First-principles data

| crystal | system | method | remark | result |
|---|---|---|---|---|
| rearranged configuration of F-bearing a-Al2O3 after F-for-O substitution (5.4 O nm⁻², 2 F per O) | reaction O(surface) + 2 HF(g) → 2 F(surface) + H2O(g), lateral cell area of 1.11 nm² | HSE06//r2SCAN+rVV10 | not checked against measurements; a rebuilt layer, which a real surface needn't reach; one patch of a glass that a learned potential made | mean reaction energy (from zero up to this coverage) -1.29 eV; mean reaction energy (from 3.6 per nm² up to this coverage) -1.09 eV |
| F/AlN(10-10) with 4.3 F atoms nm⁻² adsorbed on the originally clean surface | reaction HF(g) → F(surface) + 1/2 H2(g), lateral cell area of 0.93 nm² | rev-vdW-DF2//r2SCAN+rVV10 | not checked against measurements; a rebuilt layer, which a real surface needn't reach | mean reaction energy (from zero up to this coverage) -1.32 eV |
| originally adsorbate-free bixbyite In2O3(111) following oxygen-to-fluorine exchange (1.7 O removed per nm², 2 F added per O removed) | reaction O(surface) + 2 HF(g) → 2 F(surface) + H2O(g), lateral cell area of 1.78 nm² | HSE06//r2SCAN+rVV10 | not checked against measurements | mean reaction energy (from zero up to this coverage) -1.97 eV; mean reaction energy (from 0.6 per nm² up to this coverage) -1.93 eV |
| fluorine-modified amorphous HfO2 in which 0.8 out of 6.7 OH per nm² have been substituted by F | reaction OH(surface) + HF(g) → F(surface) + H2O(g), lateral cell area of 1.20 nm² | (RPA+rSE)@PBEsol//r2SCAN+rVV10 | not checked against measurements; one patch of a glass that a learned potential made; rSE may overbind here | mean reaction energy (from zero up to this coverage) -0.78 eV |
| α-quartz SiO2(0001) with 9.7 geminal silanols per nm², after replacing 3.5 OH per nm² by F | reaction OH(surface) + 1/2 F2(g) → F(surface) + 1/2 O2(g) + 1/2 H2(g), 1.44 nm² cell | HSE06//r2SCAN+rVV10 | not checked against measurements | mean reaction energy (from zero up to this coverage) -0.50 eV |
| Si(100) slab with Br surface coverage of 3.4 atoms per square nanometre, built from the bare p(2×2) surface with buckled dimers | reaction HBr(g) → Br(surface) + 1/2 H2(g), lateral cell area of 1.18 nm² | HSE06//r2SCAN+rVV10 | r2SCAN+rVV10 missed its lab check on metals | mean reaction energy (from zero up to this coverage) -1.75 eV |
| clean Cu(110) surface after uptake of 2.8 N atoms/nm² | reaction NH3(g) → N(surface) + 3/2 H2(g), lateral cell area of 0.72 nm² | RPBE//r2SCAN+rVV10 | r2SCAN+rVV10 missed its lab check | mean reaction energy (from zero up to this coverage) 2.13 eV |
| initially bare Al(100), after adsorbing 0.8 Cl per nm² | reaction Cl(g) → Cl(surface), 1.27 nm² cell | RPBE//r2SCAN+rVV10 | r2SCAN+rVV10 missed its lab check | mean reaction energy (from zero up to this coverage) -3.05 eV |